Simulation summary

Q: What does ωB97M-V/SMD//B3LYP-D4 give for the aqueous cleavage of the Si-N bond of the silicon oxynitride cluster model Si(OSiH3)2(NH2)-NHSiH3 by two HF (associative route in 1 M pre-associated etchant with 3 extra explicit solvent waters) (remark: this method missed its lab check; the change with temperature is unreliable; probably overstates the barrier, as another protonated group would leave first; rough, as its top isn't a saddle; ωB97M-V's Si-N barriers are far below those from measured etch rates)?
A: The effective activation Gibbs energy at 80 °C (maximum rise above the lowest preceding minimum, reactants included) is 24.1 kJ/mol and the per-bond log10 TST rate (rate in s⁻¹) for 1 M preassociated etchant at T = 80 °C is 9.3.

Task: estimate the ωB97M-V/SMD//B3LYP-D4 result for H3PO4-mediated Si–N bond scission in the SiCN model cluster SiF3-NHSi(CH3)3 in water (with 3 extra explicit water molecules and 1 M etchant, via an associative route) (remark: this method missed its lab check; the change with temperature is unreliable; rough, as its top isn't a saddle; ωB97M-V's Si-N barriers are far below those from measured etch rates).
Answer: effective activation Gibbs energy at 80 °C (maximum rise above the lowest preceding minimum, reactants included) 62.8 kJ/mol, log10 of the per-bond transition state theory rate in s⁻¹ at 80 °C in 1 M etchant 3.6, effective activation Gibbs energy at 160 °C (maximum rise above the lowest preceding minimum, reactants included) 61.8 kJ/mol and log10 of the per-bond transition state theory rate in s⁻¹ at 160 °C in 1 M etchant 5.5

Q: What does ωB97M-V/SMD//B3LYP-D4 give for the aqueous cleavage of the Ta-O bond of TaO(OH)2-OTaO(OH)2 (a cluster model of Ta2O5) by water (6 further explicit waters, in pure water, hydrolysis) (remark: this method missed its lab check; the change with temperature is unreliable; the metal has fewer neighbors than in many solids, so may react far more easily than its film; the metal may hold too few waters; ωB97M-V's barriers on metals are below measured ones; forms with a further bridge, which can be much lower, were left out)?
A: The effective activation Gibbs energy at 80 °C (maximum rise above the lowest preceding minimum, reactants included) is 68.7 kJ/mol, the log10 of the Eyring rate constant per bond (s⁻¹) in pure water at 80 °C is 2.7, the effective activation Gibbs energy at 160 °C (maximum rise above the lowest preceding minimum, reactants included) is 70.1 kJ/mol and the log10 of the Eyring rate constant per bond (s⁻¹) in pure water at 160 °C is 4.5.

Task: estimate the ωB97M-V/SMD//B3LYP-D4 result for cleavage of Si-O in Si(OSiH3)(OH)2-OH by OH⁻ in water, Si(OSiH3)(OH)2-OH being a cluster model of SiO2 (with 3 extra explicit water molecules and 1 M etchant, via an associative route) (remark: this method missed its lab check; the change with temperature is unreliable).
Answer: effective activation Gibbs energy at 80 °C (maximum rise above the lowest preceding minimum, reactants included) 55.0 kJ/mol and log10 of the per-bond transition state theory rate in s⁻¹ at 80 °C in 1 M etchant 4.7

Task: estimate the ωB97M-V/SMD//B3LYP-D4 result for the etch reaction of Si(SiH3)3-SiH3 with NH4⁺/F⁻ (silicon cluster model, Si-Si bond breaking, aqueous) (direct mechanism with no adduct intermediate, 3 additional explicit waters, preformed etchant complex at 1 mol/L) (remark: this method missed its lab check; the change with temperature is unreliable).
Answer: effective activation Gibbs energy at 80 °C (maximum rise above the lowest preceding minimum, reactants included) 139.9 kJ/mol and per-bond log10 TST rate (rate in s⁻¹) for 1 M preassociated etchant at T = 80 °C -7.8

Q: What does ωB97M-V/SMD//B3LYP-D4 give for the aqueous cleavage of the Si-O bond of SiF-O at a corner of the cube Si8O12, whose other corners bear H (a cluster model of SiO2) by water (helped by H3PO4) (with 3 extra explicit water molecules and 1 M etchant, via an associative route) (remark: this method missed its lab check; the change with temperature is unreliable)?
A: The effective activation Gibbs energy at 80 °C (maximum rise above the lowest preceding minimum, reactants included) is 89.4 kJ/mol, the log10 of the per-bond transition state theory rate in s⁻¹ at 80 °C in 1 M etchant is -0.4, the effective activation Gibbs energy at 160 °C (maximum rise above the lowest preceding minimum, reactants included) is 108.0 kJ/mol and the log10 of the per-bond transition state theory rate in s⁻¹ at 160 °C in 1 M etchant is -0.1.

Q: What does ωB97M-V/SMD//B3LYP-D4 give for the aqueous cleavage of the Si-As bond of SiF3-AsH2 (a cluster model of arsenic-doped silicon) by HF (3 further explicit waters, etchant at 1 mol/L, associative path) (remark: this method missed its lab check; the change with temperature is unreliable)?
A: The effective activation Gibbs energy at 80 °C (maximum rise above the lowest preceding minimum, reactants included) is 54.3 kJ/mol and the log10 of the per-bond transition state theory rate in s⁻¹ at 80 °C in 1 M etchant is 4.8.

Task: estimate the ωB97M-V/SMD//B3LYP-D4 result for the solution-phase oxidation by HO2⁻ of the Si–Ge linkage in Si(OH)3–Ge(GeH3)3 (a cluster mimicking SiGe, with water as solvent) (3 extra explicit H2O, [etchant] = 1 M, multistep oxidation pathway) (remark: this method missed its lab check; the change with temperature is unreliable; a structure keeps a stray imaginary mode; ωB97M-V's barriers for Ge and SiGe are far above those from measured etch rates).
Answer: effective activation Gibbs energy at 80 °C (maximum rise above the lowest preceding minimum, reactants included) 35.0 kJ/mol and log10 of the per-bond transition state theory rate in s⁻¹ at 80 °C in 1 M etchant 7.7

Q: What does ωB97M-V/SMD//B3LYP-D4 give for OH⁻-induced rupture of the Si–F bond of Si(OH)3-F in aqueous media (with 4 extra explicit water molecules and 1 M etchant, via an associative route) (remark: this method missed its lab check; the change with temperature is unreliable)?
A: The effective activation Gibbs energy at 80 °C (maximum rise above the lowest preceding minimum, reactants included) is 46.2 kJ/mol and the log10 of the per-bond transition state theory rate in s⁻¹ at 80 °C in 1 M etchant is 6.0.

Task: estimate the ωB97M-V/SMD//B3LYP-D4 result for the reaction of water with Si(SiH3)3-Br (a cluster model for silicon previously etched with a halogen) that breaks the Si-Br bond in aqueous solution (pure water, 2 explicit water molecules added, via the associative pathway) (remark: this method missed its lab check; the change with temperature is unreliable; rough, as its top isn't a saddle).
Answer: effective activation Gibbs energy at 80 °C (maximum rise above the lowest preceding minimum, reactants included) 33.4 kJ/mol, log10 of the Eyring rate constant per bond (s⁻¹) in pure water at 80 °C 7.9, effective activation Gibbs energy at 160 °C (maximum rise above the lowest preceding minimum, reactants included) 45.0 kJ/mol and log10 of the Eyring rate constant per bond (s⁻¹) in pure water at 160 °C 7.5

Task: estimate the ωB97M-V/SMD//B3LYP-D4 result for the reaction in which peracetic acid oxidizes the Ge–Si bond of the SiGe model cluster Ge(OH)2F–SiH3 in water (3 extra explicit H2O, [etchant] = 1 M, multistep oxidation pathway) (remark: this method missed its lab check; the change with temperature is unreliable; ωB97M-V's barriers for Ge and SiGe are far above those from measured etch rates).
Answer: effective activation Gibbs energy at 80 °C (maximum rise above the lowest preceding minimum, reactants included) 79.0 kJ/mol and log10 of the per-bond transition state theory rate in s⁻¹ at 80 °C in 1 M etchant 1.2

Task: estimate the ωB97M-V/SMD//B3LYP-D4 result for H3O⁺-assisted cleavage of the Si-H bond of SiH3-H by HF in aqueous solution (direct mechanism with no adduct intermediate, 3 additional explicit waters, preformed etchant complex at 1 mol/L) (remark: this method missed its lab check; the change with temperature is unreliable).
Answer: effective activation Gibbs energy at 80 °C (maximum rise above the lowest preceding minimum, reactants included) 104.6 kJ/mol and per-bond log10 TST rate (rate in s⁻¹) for 1 M preassociated etchant at T = 80 °C -2.6

Task: estimate the ωB97M-V/SMD//B3LYP-D4 result for the aqueous cleavage of the In-O bond of In(OH)2(H2O)-OSn(OH)3 (a cluster model of an oxide of In, Ga, Zn or Sn, such as IGZO or ITO) by water (3 further explicit waters, in pure water, hydrolysis) (remark: this method missed its lab check; the change with temperature is unreliable; the metal has fewer neighbors than in many solids, so may react far more easily than its film; the metal may hold too few waters; ωB97M-V's barriers on metals are below measured ones; forms with a further bridge, which can be much lower, were left out).
Answer: effective activation Gibbs energy at 80 °C (maximum rise above the lowest preceding minimum, reactants included) 49.3 kJ/mol, log10 of the Eyring rate constant per bond (s⁻¹) in pure water at 80 °C 5.6, effective activation Gibbs energy at 160 °C (maximum rise above the lowest preceding minimum, reactants included) 51.0 kJ/mol and log10 of the Eyring rate constant per bond (s⁻¹) in pure water at 160 °C 6.8

Task: estimate the ωB97M-V/SMD//B3LYP-D4 result for HF-mediated Si–Ge bond scission in the SiGe model cluster Si(OH)3-Ge(GeH3)3 in water (with 3 extra explicit water molecules and 1 M etchant, via an associative route) (remark: this method missed its lab check; the change with temperature is unreliable; ωB97M-V's barriers for Ge and SiGe are far above those from measured etch rates).
Answer: effective activation Gibbs energy at 80 °C (maximum rise above the lowest preceding minimum, reactants included) 59.7 kJ/mol and log10 of the per-bond transition state theory rate in s⁻¹ at 80 °C in 1 M etchant 4.0

Q: What does ωB97M-V/SMD//B3LYP-D4 give for Si-Br bond cleavage in Si(SiH3)3-Br (cluster model of halogen-etched Si) by aqueous OH⁻ (etchant at 1 mol/L, no additional explicit waters, direct adduct-free path) (remark: this method missed its lab check; the change with temperature is unreliable; rough, as its top isn't a saddle; with so few waters the barrier may be far off)?
A: The effective activation Gibbs energy at 80 °C (maximum rise above the lowest preceding minimum, reactants included) is 24.1 kJ/mol and the log10 of the per-bond transition state theory rate in s⁻¹ at 80 °C in 1 M etchant is 9.3.

Task: estimate the ωB97M-V/SMD//B3LYP-D4 result for the aqueous cleavage of the Si-O bond of Si(CH=CH2)(CH3)2-OSiH3 (a cluster model of a silylated oxide or low-k film) by OH⁻ (with 3 extra explicit water molecules and 1 M etchant, via an associative route) (remark: this method missed its lab check; the change with temperature is unreliable).
Answer: effective activation Gibbs energy at 80 °C (maximum rise above the lowest preceding minimum, reactants included) 74.5 kJ/mol and log10 of the per-bond transition state theory rate in s⁻¹ at 80 °C in 1 M etchant 1.8

Q: What does ωB97M-V/SMD//B3LYP-D4 give for acidic Zr–N hydrolysis of ZrF3-NH2 (oxidized Zr nitride surface cluster) with H3O⁺(aq) (1 M etchant, +3 explicit H2O, hydrolytic cleavage) (remark: this method missed its lab check; the change with temperature is unreliable; the metal has fewer neighbors than in many solids, so may react far more easily than its film; the metal may hold too few waters; ωB97M-V's barriers on metals are below measured ones)?
A: The effective activation Gibbs energy at 80 °C (maximum rise above the lowest preceding minimum, reactants included) is 42.1 kJ/mol, the log10 of the per-bond transition state theory rate in s⁻¹ at 80 °C in 1 M etchant is 6.6, the effective activation Gibbs energy at 160 °C (maximum rise above the lowest preceding minimum, reactants included) is 41.5 kJ/mol and the log10 of the per-bond transition state theory rate in s⁻¹ at 160 °C in 1 M etchant is 7.9.

Task: estimate the ωB97M-V/SMD//B3LYP-D4 result for OH⁻ attack on cluster-modeled low-k organosilicate (Si(OH)3-CH3) in water with Si-C bond rupture (1 extra explicit H2O, 1 M etchant, associative mechanism) (remark: this method missed its lab check; the change with temperature is unreliable; B3LYP-D4 and ωB97M-V disagree, so the saddle may be misplaced; with so few waters the barrier may be far off).
Answer: effective activation Gibbs energy at 80 °C (maximum rise above the lowest preceding minimum, reactants included) 109.3 kJ/mol and log10 of the per-bond transition state theory rate in s⁻¹ at 80 °C in 1 M etchant -3.3

Task: estimate the ωB97M-V/SMD//B3LYP-D4 result for H3PO4-mediated hydrolytic Ge–Ge scission of GeH(GeH3)(OH)-GeH3, a cluster model for germanium, in water (explicit solvation by 3 extra waters, 1 molar etchant, direct channel, not via an adduct) (remark: this method missed its lab check; the change with temperature is unreliable; ωB97M-V's barriers for Ge and SiGe are far above those from measured etch rates).
Answer: effective activation Gibbs energy at 80 °C (maximum rise above the lowest preceding minimum, reactants included) 160.4 kJ/mol, log10 of the per-bond transition state theory rate in s⁻¹ at 80 °C in 1 M etchant -10.9, effective activation Gibbs energy at 160 °C (maximum rise above the lowest preceding minimum, reactants included) 176.7 kJ/mol and log10 of the per-bond transition state theory rate in s⁻¹ at 160 °C in 1 M etchant -8.4

Q: What does ωB97M-V/SMD//B3LYP-D4 give for oxidation of the Ge-H bond of Ge(GeH3)3-H (Ge cluster model) by H2O2(aq) with HCl(aq) (+3 explicit H2O, [preassociated etchant] = 1 M, one-step oxidation) (remark: this method missed its lab check; the change with temperature is unreliable; ωB97M-V's barriers for Ge and SiGe are far above those from measured etch rates)?
A: The effective activation Gibbs energy at 80 °C (maximum rise above the lowest preceding minimum, reactants included) is 132.9 kJ/mol and the per-bond log10 TST rate (rate in s⁻¹) for 1 M preassociated etchant at T = 80 °C is -6.8.